Computed values

HgCs2Sb4S8 (P-1) by r2SCAN+rVV10 → energy above the convex hull 5 meV atom⁻¹, E_coh 3.16 eV per atom, calculated density 4.39 g/cm^3, formation energy with SOC -0.620 eV per atom
B2 MgDy by r2SCAN → unscreened Drude plasma frequency ħω_p 4.00 eV, lowest bulk plasmon energy 11.82 eV, plasmonic FOM (−Re ε/Im ε) at 633 nm 0.10, αs (opaque sample) 43 %, daylight transmittance of a 10 nm film 27 %, average interband dielectric loss factor ε″ over the 800–2500 nm band 21
ZrZn11Ga (C2/m) by r2SCAN → modulus of the gallium nuclear quadrupole coupling e²Qq/h 7.22 MHz, highest ν_NQR(Ga) 3.63 MHz
BaGa2H2 (P-3m1) by r2SCAN → 1s-projected electron count per H site in the occupied bands 1.2, centre of gravity of the occupied H 1s states with respect to the Fermi energy -4.96 eV
Co2Se3S (C2/m) by r2SCAN+rVV10 → Drude plasma energy ħΩ_p 3.68 eV, Fermi velocity vF (rms) 3.98 ×10⁵ m/s, resistivity–mean free path product (ρλ) 15.5 ×10⁻¹⁶ Ω m², lowest free-carrier plasma energy 2.66 eV, highest plasma frequency ωp in any direction 4.35 eV, best-axis ρλ 10.9 ×10⁻¹⁶ Ω m²
CuYbPbSe3 (Cmcm) by HSE06 → calculated Eg 0.9 eV
WAcN3 (R3c) by r2SCAN → modulus of the nitrogen nuclear quadrupole coupling e²Qq/h 0.560 MHz, highest ν_NQR(N) 0.497 MHz
Nb4InS8 (P63/mmc) by r2SCAN → cell volume per atom 20 Å³/atom
NiAs2F12 (P-1) by r2SCAN+U+rVV10 → mean Ni Bader volume 8.8 Å^3, mean As Bader volume 5.1 Å^3, mean F Bader volume 12.9 Å^3
AlAg6Sr12 (Im-3) by r2SCAN → 400–700 nm absorption cross section per volume of a sphere in water in the small-particle limit 39 μm²/μm³, 700–1350 nm absorption cross section per volume of a sphere in water in the small-particle limit 8.2 μm²/μm³
Nb5Si3N (P63/mcm) by r2SCAN (remark: metallic, and in good metals electrons carry most of the heat) → bulk/shear modulus ratio 1.68, compressional wave velocity 7.38 km/s, sound velocity vT (shear mode) 4.25 km/s, average acoustic velocity 4.72 km/s, ΘD 576 K, minimum lattice thermal conductivity 1.5 W/(m·K)
Ga3Ni5Si2 (Cmcm) by r2SCAN → width of the hyperbolic region 0.00 eV, average interband dielectric loss factor ε″ over the 800–2500 nm band 29
MgAs2Se4 (R-3m) by r2SCAN+rVV10 → modulus of the arsenic nuclear quadrupole coupling e²Qq/h 1.49 MHz, highest ν_NQR(As) 0.747 MHz
GaZnNi2 (P4/mmm) by r2SCAN → average net Bader charge per Ni atom -0.30 e, average net Bader charge per Zn atom 0.24 e, average net Bader charge per Ga atom 0.35 e
CuC4ONH7Cl (C2/m) by r2SCAN+rVV10 → ΔHf -0.3 eV per atom
Ba2RhPtZn6 (Fm-3m) by r2SCAN → 3d-projected electron count per Zn site in the occupied bands 10, centre of gravity of the occupied Zn 3d states with respect to the Fermi energy -7.14 eV